First-principles data

## Ta2Ru3Pd3 (Pmmm, no. 47)
DFT (r2SCAN) results
spectral reflectance R(λ) at 450 nm: 62 %
spectral reflectance R(λ) at 550 nm: 62 %
spectral reflectance R(λ) at 633 nm: 62 %
spectral reflectance R(λ) at 650 nm: 62 %

## Pt3Cu4 (R-3, no. 148)
DFT (r2SCAN) results
spectral reflectance R(λ) at 450 nm: 56 %
spectral reflectance R(λ) at 550 nm: 64 %
spectral reflectance R(λ) at 633 nm: 68 %
spectral reflectance R(λ) at 650 nm: 68 %

## Ca5Al2 (Ibam)
DFT (r2SCAN) results
spectral reflectance R(λ) at 450 nm: 59 %
spectral reflectance R(λ) at 550 nm: 61 %
spectral reflectance R(λ) at 633 nm: 59 %
spectral reflectance R(λ) at 650 nm: 59 %

## Ba7Pd2In2 (Cmmm, no. 65)
DFT (r2SCAN) results
spectral reflectance R(λ) at 450 nm: 40 %
spectral reflectance R(λ) at 550 nm: 39 %
spectral reflectance R(λ) at 633 nm: 45 %
spectral reflectance R(λ) at 650 nm: 45 %

## Hf2GaSb3 (P-4m2, no. 115)
DFT (r2SCAN) results
spectral reflectance R(λ) at 450 nm: 50 %
spectral reflectance R(λ) at 550 nm: 43 %
spectral reflectance R(λ) at 633 nm: 45 %
spectral reflectance R(λ) at 650 nm: 44 %

## HfTa2Fe3 (P4/mmm, no. 123)
DFT (r2SCAN) results
spectral reflectance R(λ) at 450 nm: 52 %
spectral reflectance R(λ) at 550 nm: 53 %
spectral reflectance R(λ) at 633 nm: 53 %
spectral reflectance R(λ) at 650 nm: 53 %

## Sc4Pd5Zn (P4/mmm, no. 123)
DFT (r2SCAN) results
spectral reflectance R(λ) at 450 nm: 30 %
spectral reflectance R(λ) at 550 nm: 47 %
spectral reflectance R(λ) at 633 nm: 51 %
spectral reflectance R(λ) at 650 nm: 54 %

## CaRh3Si2 (P6/mmm, no. 191)
DFT (r2SCAN) results
spectral reflectance R(λ) at 450 nm: 52 %
spectral reflectance R(λ) at 550 nm: 66 %
spectral reflectance R(λ) at 633 nm: 64 %
spectral reflectance R(λ) at 650 nm: 64 %

## Cu3Au5 (Cmmm)
DFT (r2SCAN) results
spectral reflectance R(λ) at 450 nm: 48 %
spectral reflectance R(λ) at 550 nm: 61 %
spectral reflectance R(λ) at 633 nm: 70 %
spectral reflectance R(λ) at 650 nm: 73 %

## In5Ga2Sn4 (P2/m)
DFT (r2SCAN) results
spectral reflectance R(λ) at 450 nm: 89 %
spectral reflectance R(λ) at 550 nm: 89 %
spectral reflectance R(λ) at 633 nm: 88 %
spectral reflectance R(λ) at 650 nm: 88 %

## SrLa4Y3Se8 (R-3m)
r²SCAN+rVV10 results
spectral reflectance R(λ) at 450 nm: 9 %
spectral reflectance R(λ) at 550 nm: 30 %
spectral reflectance R(λ) at 633 nm: 41 %
spectral reflectance R(λ) at 650 nm: 45 %

## PdCuAg (C2/m, no. 12)
DFT (r2SCAN) results
spectral reflectance R(λ) at 450 nm: 51 %
spectral reflectance R(λ) at 550 nm: 59 %
spectral reflectance R(λ) at 633 nm: 64 %
spectral reflectance R(λ) at 650 nm: 64 %